| compound | symmetry | system | method | remark | defect formation energy [eV] |
|---|---|---|---|---|---|
| LaIrSi₃ | I4mm, #107 | neutral Ir-on-Si antisite defect (Ir_Si) (5-fold site), 25-atom cell, from the pure elements | GGA-PBEsol | - | -0.04 |
| tin monocarbide | P6₃mc, #186 | neutral Sn-on-C antisite defect (Sn_C) (site 1 of 3), 36-atom cell, Sn-rich | MACE-MPA-0 (machine-learned potential) | - | 3.35 |
| YLuTa₂O₈ | C2, #5 | neutral Ta self-interstitial (Taᵢ), 24-atom cell, from the pure elements | PET-OMat-S (machine-learned potential) | - | 4.79 |
| WMoSTe₃ | P3m1, #156 | neutral S self-interstitial (Sᵢ), 24-atom cell, from the pure elements | GGA-PBE | doubtful: it includes the strain energy of another functional's geometry | 3.04 |
| AsSbSe3 | Pnma | neutral As vacancy, 40-atom cell, from the pure elements | MACE-MPA-0 (machine-learned potential) | doubtful: it includes the strain energy of another functional's geometry | 1.19 |
| MoAsI | P6₃mc, #186 | neutral Mo-on-I antisite defect (Mo_I), 24-atom cell, from the pure elements | DFT-LDA | doubtful: it includes the strain energy of another functional's geometry | 4.07 |
| Cd₂MgZnS₃Te | Pm, #6 | neutral Cd-on-Zn antisite defect (Cd_Zn), 32-atom cell, from the pure elements | r²SCAN | - | 0.37 |
| Sn₄S₇Se | Pm, #6 | neutral Sn self-interstitial (Snᵢ), 24-atom cell, from the pure elements | PET-OMat-S+D3(BJ) (machine-learned potential) | - | 0.42 |
| NbWTe₄ | P-6m2, #187 | neutral Nb vacancy (V_Nb), 24-atom cell, from the pure elements | PET-OMat-S (machine-learned potential) | doubtful: it includes the strain energy of another functional's geometry | 2.31 |
| In2Ga5P7 | Imm2 | neutral Ga-on-P antisite (site 1 of 4), 28-atom cell, from the pure elements | r²SCAN+D3(BJ)-ATM | doubtful: it includes the strain energy of another functional's geometry | 2.42 |
| Li7Pb2 | Cmmm | neutral Li vacancy (site 1 of 6), 36-atom cell, Pb-rich | r²SCAN+rVV10 | doubtful: it includes the strain energy of another functional's geometry | 0.28 |
| monoclinic yttrium(III) oxide | - | neutral Y vacancy (V_Y) (site 2 of 3), 30-atom cell, O-rich | GGA-PBE | - | 3.81 |
| SnSi5C4Ge2 | P1 | neutral Ge vacancy (next to 4 Si), 24-atom cell, from the pure elements | r²SCAN | - | 0.72 |
| wolfram | - | neutral interstitial B atom (Bᵢ), 32-atom cell, from the pure elements | MS2 | doubtful: it includes the strain energy of another functional's geometry | 2.15 |
| TaSiAs | P4/nmm, #129 | neutral Si-on-Ta antisite defect (Si_Ta), 24-atom cell, from the pure elements | r²SCAN | - | 4.74 |
| Si₄GeC₃ | Cm, #8 | neutral Si-on-Ge antisite defect (Si_Ge), 32-atom cell, from the pure elements | PET-OMAD-S (machine-learned potential) | - | -0.27 |
| B₂CSe | R3m, #160 | neutral B vacancy (V_B) (3-fold site), 28-atom cell, from the pure elements | r²SCAN+rVV10 | doubtful: it includes the strain energy of another functional's geometry | 2.88 |
| ZrWN₂ | P3, #143 | neutral W vacancy (V_W) (site 3 of 3), 36-atom cell, from the pure elements | MACE-MPA-0 (machine-learned potential) | - | 1.59 |
| HfTiN₂ | P2/m, #10 | neutral N vacancy (V_N) (site 2 of 4), 24-atom cell, from the pure elements | GGA-PBEsol | - | 3.27 |
| TaWN₂ | Imm2, #44 | neutral W vacancy (V_W), 32-atom cell, from the pure elements | SevenNet-l3i5 (machine-learned potential) | - | -0.68 |
| Sn3Ge3N8 | P-6 | neutral Ge-on-Sn antisite, 28-atom cell, from the pure elements | GGA-PBEsol | doubtful: it includes the strain energy of another functional's geometry | -0.95 |
| GaAl₃N₃P | P3m1, #156 | neutral Al-on-Ga antisite defect (Al_Ga), 32-atom cell, from the pure elements | GGA-PBE | - | -1.75 |
| TaNbO₅ | P2/m, #10 | neutral Nb vacancy (V_Nb), 28-atom cell, from the pure elements | GGA-PBEsol | doubtful | 17.95 |
| TaNbC | P3m1 | neutral Nb vacancy, 27-atom cell, from the pure elements | GGA-PBE | doubtful: it includes the strain energy of another functional's geometry | 4.72 |
| Zn₄TeSe₃ | R3m, #160 | neutral Zn vacancy (V_Zn) (site 4 of 4), 32-atom cell, from the pure elements | MACE-MPA-0 (machine-learned potential) | - | 1.96 |
| Hf₂Si₂PI | P4mm, #99 | neutral Hf vacancy (V_Hf) (next to 4 I and 4 Si), 24-atom cell, from the pure elements | GGA-PBEsol | - | 2.02 |
| antifluorite Mg2Ge | Fm-3m | neutral Ge-on-Mg antisite, 24-atom cell, Mg-rich | vdW-DF-C09 | - | 2.05 |
| CrGaO₃ | R3c, #161 | neutral O vacancy (V_O), 40-atom cell, from the pure elements | r²SCAN | - | 5.31 |
| CdHgSSe | R3m, #160 | neutral Hg-on-Cd antisite defect (Hg_Cd), 28-atom cell, from the pure elements | GGA-PBE | - | 0.89 |
| Sn₃GeSi₂N₈ | Pm, #6 | neutral N vacancy (V_N) (site 8 of 8), 28-atom cell, from the pure elements | DFT-LDA | doubtful: it includes the strain energy of another functional's geometry | 1.54 |
| L21 VCo₂Al | - | neutral Co vacancy (Vac_Co), 32-atom cell, from the pure elements | r²SCAN | - | 2.03 |
| NiMoP₂ | P6₃/mmc, #194 | neutral Mo-on-P antisite defect (Mo_P), 32-atom cell, from the pure elements | PET-OMat-S (machine-learned potential) | - | 3.35 |